Calculated properties

With r2SCAN, we obtain for LaGeS3 (#14) a G-modulus of 23 GPa and a tensile modulus of 59 GPa. Calculations on BaIrSi (#198) with r2SCAN yield a G-modulus of 20 GPa and a tensile modulus of 56 GPa.